Simulation summary

r²SCAN with HSE06 band edges run on Zn7MgSe8 [F-43m], substitutional arsenic on the magnesium site, ordered phase of the alloy (remark: a charge may not be stable; the host's gap may be too narrow) finished: E(2+/+) - E_VBM = 0.29 eV, E_CBM - E(2+/+) = 2.20 eV
RPBE//rev-vdW-DF2 run on CHCHC* → CHC* + CH* on Ir(100) finished: reaction barrier measured from the adsorbed reactant = 1.05 eV
r²SCAN with half a core hole run on amorphous In-Ga-Zn oxide (In:Ga:Zn = 1:4:1), O atom (neighbours Ga at 1.87 Å (which has 4 O), Ga at 1.92 Å (4 O), Ga at 2.12 Å (5 O); 3.95 Å from the defect) at an O vacancy (charge +2; the missing O was bonded to 1 In and 2 Ga; nearest metals Ga at 2.4 Å, In at 2.5 Å, Ga at 2.9 Å, Ga at 2.9 Å and Ga at 3.3 Å), 1 eV broadening, energy scale calibrated to ZnO's measured peak (remark: such values missed their lab check; a learned potential made the glass) finished: O K-edge onset energy (σ = 0.25 Mb) = 531.80 eV, O K-edge absorption centroid position in the 528–548 eV window = 538.99 eV, position of the 1st of 3 absorption peaks at the O K edge = 535.0 eV, O K-edge XAS peak position (peak 2 of 3) = 538.1 eV, position of the 3rd of 3 oxygen K-edge X-ray absorption peaks = 541.1 eV
HSE06 on r²SCAN geometries run on α-Ga2O3 (R-3c) with a 4.17% Cl fraction on the O sublattice (2.6×10²¹ cm⁻³), neutral dopants on a regular lattice, r2SCAN cell of the dopant-free crystal, SOC off (remark: this method missed its lab check) finished: m*_opt ∥ c (undoped host, rigid bands, same n) = 0.538 m₀, optical effective mass normal to c of the undoped host at the same electron density in the rigid-band approximation = 0.501 m₀
r²SCAN+rVV10 run on isolated Cs atom on free-standing monolayer 1H-MoS2 with one ring bounded by three vacant S columns, at the first-order saddle point of the penetration path finished: atom-to-midplane distance of the sheet = 0.00 Å, Cs Bader charge = 0.38 e, m_Hirshfeld(Cs) = 0.05 μ_B, M_tot = 1 μ_B, shortest cesium–molybdenum distance = 2.50 Å, shortest cesium–sulfur distance = 3.44 Å
DFT (r2SCAN) run on amorphous In-Zn oxide (In:Zn = 2:1), O atom (bonded to 3 In; 1.93 Å from the defect) at interstitial H (charge -1; as a hydroxyl; nearest metals Zn at 2.4 Å, Zn at 2.5 Å, In at 2.7 Å, In at 2.8 Å and In at 3.0 Å) (remark: not checked against measurements; a learned potential made the glass; metals trap two of the electrons, and in HSE06 such forms are almost never as stable as charge +1; includes a lasting rearrangement of the glass; without the cell's charged background, about 0.2 eV higher per unit of positive charge; with the core hole its sign may differ) finished: O 1s binding energy shift without final-state effects, relative to the O average in the defect-free film = 0.12 eV, initial-state ΔBE(O 1s) vs. the same atom without the defect = 0.17 eV
hybrid DFT (HSE06) run on alpha-Al2O3 [R-3c], C on O's site next to Zr on Al's site, charge 0, spin 1/2, about C1 symmetry, nucleus: Al with 6 O at 1.85 to 1.98 Å, 4.56 Å from the atom with the most spin (remark: the isotropic part lacks core polarization) finished: a_iso(²⁷Al) = 6.76 MHz, b(²⁷Al) = (A_∥ − A_iso)/2 = 0.83 MHz
optB88-vdW//rev-vdW-DF2 run on reaction AlH2(N(CH3)3)* → AlH(N(CH3)3)* + H* on Al/Cu-terminated η2-CuAl(001) (axes b < c < a) (remark: the same calculation in rev-vdW-DF2 missed its lab check) finished: reaction barrier measured from the adsorbed reactant = 0.70 eV